Calculated properties

r2SCAN+U predicts that the (01-12) rhombohedral MgMn(CO$_{3}$)$_{2}$ surface (space group R-3, no. 148) (terminated by half a layer of C$_{2}$O$_{2}$, with 2 O beneath, from the bulk band edges) has an ionization potential of 7.18 eV. r2SCAN meta-GGA predicts that the (110) surface of Nb6O (space group C2/m) (ending in half a plane of O over Nb) has an electron work function of 3.70 eV. r2SCAN with HSE06 band edges predicts that Cu vacancy in ilmenite-type CuVO3 (space group R-3) (in the growth that favours it most) has a defect formation energy at mid-gap of 0.42 eV. r2SCAN with HSE06 band edges gives Cu on Cd's site in stannite Cu2CdGeSe4 (space group I-42m) a (0/1−) defect level above the top of the valence band of 0.05 eV and a (0/1−) defect level below the bottom of the conduction band of 0.80 eV. r2SCAN meta-GGA predicts that the (100) monoclinic Sc$_{6}$CN$_{2}$ surface (space group C2/m, no. 12) (ScN-terminated, with Sc beneath) has a surface energy per unit area of 1.28 J/m². r2SCAN meta-GGA gives the (10-11) surface of CaAu3Al7 (space group R-3c) (ending in half a plane of AuAl over Al) a mean in-plane tensile surface stress of -0.2 N/m. r2SCAN meta-GGA predicts that the (101) tetragonal CuMgZnF$_{6}$ surface (space group P4$_{2}$nm, no. 102) (F-terminated, with Zn, F and F beneath, from the bulk band edges) has an electron affinity (EA) of 5.67 eV. r2SCAN+rVV10 with HSE06 band edges predicts that an Y-for-Sr substitution (Y$_{\mathrm{Sr}}$) in orthorhombic SrLaAgSe$_{2}$S (space group Cmcm, no. 63) (growth conditions giving the lowest defect formation energy) has an E$_{form}$ at the VBM (q = +1) of 0.05 eV and an E$_{form}$ at the VBM (q = 0) of 2.31 eV. r2SCAN meta-GGA predicts that the (121) surface of Co4Si (space group I4/m) (ending in Co4Si over Co4Si) has a mean in-plane tensile surface stress of 3.8 N/m. r2SCAN+U predicts that a randomly mixed alloy of YCr$_{0.5}$Mn$_{0.5}$O$_{3}$ (space group Pnma, no. 62) has an E$_{form}$ of -3.12 eV atom⁻¹. r2SCAN meta-GGA gives a neutral O vacancy (V$_{\mathrm{O}}$) in M'-LuTaO$_{4}$ (space group P2/c, no. 13) (at (0.27, 0.43, -0.0), Wyckoff 4g, in the O-rich regime) a formation energy E$_{f}$ of 6.29 eV. HSE06 hybrid DFT gives the (100) cubic ordered Ge$_{0.125}$Si$_{0.875}$ surface (space group P-43m, no. 215) (GeSi-terminated, with 2 Si beneath, from the bulk band edges) an electron affinity (EA) of 4.16 eV. r2SCAN with HSE06 band edges predicts that a N-for-O substitution (N$_{\mathrm{O}}$) in tetragonal CaZrV$_{2}$O$_{8}$ (space group I-4m2, no. 119) (atomic position 8i: 0.2, 0, 0.66) (remark: further charges may be stable) has a number of unpaired electrons per defect of charge +3 of 0.00, a number of unpaired electrons per defect of charge +1 of 2, a number of unpaired electrons per defect of charge 0 of 1 and a number of unpaired electrons per defect of charge -1 of 0.00. r2SCAN+rVV10 predicts that triclinic MgRu$_{2}$O$_{8}$ (space group P1, no. 1) has a volume per atom of 16.3 A^3/atom. r2SCAN meta-GGA predicts that a single tungsten impurity atom in 211 MAX phase Cr$_{2}$AlC (remark: it replaces Cr) has a dissolution energy at saturation of 0.55 eV and a volume change ΔV of 5.1 Å³ per solute atom. PBE0 gives Y on Zr's site next to Y on Zr's site in HfZrO4 (space group Pc) (an ordered alloy) a (0/2−) defect level above the top of the valence band of 1.42 eV. r2SCAN meta-GGA predicts that a randomly mixed alloy of V$_{3}$Si$_{0.75}$Sn$_{0.25}$ (space group Pm-3n, no. 223) has an average nearest-neighbor distance d(V–Si) of 2.62 angstrom and an average nearest-neighbor distance d(V–Sn) of 2.75 angstrom. HSE06 hybrid DFT predicts that a Ca vacancy (V$_{\mathrm{Ca}}$) in heidornite (Na$_{2}$Ca$_{3}$B$_{5}$O$_{8}$(SO$_{4}$)$_{2}$(OH)$_{2}$Cl) (4e site (0, 0.39, 0.25)) has a (1+/1−) defect level above the top of the valence band of 1.04 eV, a (1+/1−) defect level below the bottom of the conduction band of 6.47 eV, a (1−/2−) defect level above the top of the valence band of 1.52 eV and a (1−/2−) defect level below the bottom of the conduction band of 5.99 eV. r2SCAN with HSE06 band edges predicts that antisite Zn on the S sublattice (Zn$_{\mathrm{S}}$) in tetragonal ordered Mg$_{0.5}$Zn$_{0.5}$S (space group P-4m2, no. 115) (growth conditions giving the lowest defect formation energy) (remark: further charges may be stable) has a defect formation energy at mid-gap of 2.75 eV. DD-RSH-CAM gives an O interstitial (O$_{\mathrm{i}}$) in orthorhombic SnB$_{4}$O$_{7}$ (space group Pmn2$_{1}$, no. 31) a (1+/0) defect level above the top of the valence band of 1.04 eV, a (1+/0) defect level below the bottom of the conduction band of 4.85 eV, a (0/2−) defect level above the top of the valence band of 3.21 eV and a (0/2−) defect level below the bottom of the conduction band of 2.68 eV. r2SCAN with HSE06 band edges predicts that a Mg-for-Sc substitution (Mg$_{\mathrm{Sc}}$) in monoclinic YSc$_{3}$Se$_{6}$ (space group P2$_{1}$/m, no. 11) (2e site (0.17, 0.25, 0.6)) has a (0/1−) defect level above the top of the valence band of 0.03 eV and a (0/1−) defect level below the bottom of the conduction band of 1.14 eV. r2SCAN meta-GGA gives the (10-11) surface of Ni3S2 (space group R32) (ending in NiS over Ni) a surface energy per unit area of 0.82 J/m². r2SCAN meta-GGA predicts that the (010) orthorhombic Eu(BH$_{4}$)$_{2}$ surface (space group Pbcn, no. 60) (terminated by 2 H, with Eu beneath) has a surface energy per unit area of 0.24 J/m². HSE06 hybrid DFT predicts that the Si–H complex (Si$_{\mathrm{C}}$–H$_{\mathrm{i}}$) in 4H-SiC (space group P6$_{3}$mc, no. 186) has a metastable (1+/0) defect level above the top of the valence band of 2.11 eV, a metastable (1+/0) defect level below the bottom of the conduction band of 1.03 eV, a metastable (0/1−) defect level above the top of the valence band of 1.59 eV and a metastable (0/1−) defect level below the bottom of the conduction band of 1.55 eV. r2SCAN meta-GGA gives a self-trapped electron in BaWO4 (space group P21/c) a polaron stabilization energy of 0.61 eV, a level depth from the CBM (E$_{CBM}$ − E) of 1.56 eV and a lattice distortion energy of 0.95 eV. r2SCAN with HSE06 band edges predicts that an O-for-N substitution (O$_{\mathrm{N}}$) in monoclinic Ca(SCN)$_{2}$ (space group C2/c, no. 15) has a number of unpaired electrons per defect of charge +1 of 0.00, a number of unpaired electrons per defect of charge -1 of 0.00 and a number of unpaired electrons per defect of charge -2 of 1. r2SCAN+rVV10 with HSE06 band edges predicts that an O-for-As substitution (O$_{\mathrm{As}}$) in tetragonal ordered AlSb$_{0.5}$As$_{0.5}$ (space group I-42d, no. 122) (remark: further charges may be stable) has a zero-phonon energy for hole capture at a centre of charge 0 of 0.96 eV, a relaxation energy for hole capture in charge state 0 of 0.47 eV, an average phonon energy for hole capture in charge state 0 of 25 meV, a lower bound on the electron–phonon coupling strength (Huang–Rhys S) for hole capture at defect charge 0 of 19.0, a crossing-point barrier for nonradiative multiphonon hole capture by the center in charge state 0 of 0.13 eV and a luminescence band maximum for radiative capture of a hole by the defect with charge 0 of 0.49 eV. HSE06 hybrid DFT predicts that the (101) tetragonal BaMnPF surface (space group P4/nmm, no. 129) (P-terminated, with MnF beneath, from the bulk band edges) has an electron affinity (EA) of 2.68 eV. HSE06 hybrid DFT predicts that the (110) monoclinic In$_{2}$GeS$_{4}$ surface (space group C2/m, no. 12) (terminated by half a layer of Ge, with S beneath, from the bulk band edges) has an ionization potential of 5.39 eV. r2SCAN meta-GGA gives the (110) surface plane of BGO (Bi$_{4}$Ge$_{3}$O$_{12}$) (O-terminated, with half a layer of Bi, O and Ge beneath, from the bulk band edges) an electron affinity (EA) of 2.64 eV. PBE0 predicts that the Zn–vacancy complex (Zn$_{\mathrm{Al}}$–V$_{\mathrm{Al}}$) in α-Al$_{2}$O$_{3}$ (space group R-3c, no. 167) (remark: Zn_Al–v_Al(0) can rearrange into a lower defect; Zn_Al–v_Al can rearrange into a lower defect; the host may rearrange around v_Al(+1); v_Al can rearrange into a lower defect) has a pair binding energy (positive means attraction) for Zn$_{\mathrm{Al}}^{1-}$ + V$_{\mathrm{Al}}^{1+}$ -> (Zn$_{\mathrm{Al}}$–V$_{\mathrm{Al}}$)$^{0}$ of 0.62 eV. r2SCAN meta-GGA predicts that the (001) surface of YMn8Fe4 (space group Cm) (ending in 2 Mn over 2 Mn and 2 Fe and, on the other side, ending in Y over 2 Fe) has an averaged surface energy E$_{surf}$ of 1.87 J/m² and a mean tensile surface stress averaged over in-plane directions of 1.5 N/m.